Ag2CdGeSe3Te (Cm), (010)-oriented surface, 4.2 Å slab
functional: HISS
electron affinity (EA): 3.66 eV

Mg3Y3PtPd2 (P31m), neutral Mg-on-Pd antisite, 54-atom cell, from the pure elements
functional: MS1
remark: doubtful: it includes the strain energy of another functional's geometry
defect formation energy: 2.55 eV

BaZn, (110) slab, about 11 Å thick, with lanthanum in place of the outermost barium
functional: MS-PBEl
calculated energy band gap: 0.00 eV

Cd2Hg3Te5 (Cm), neutral Cd vacancy (V_Cd), supercell of 30 atoms
functional: DFT (r2SCAN)
mean outward displacement of first-shell atoms from the defect site: -0.250 Å
largest host-atom relaxation distance: 0.286 Å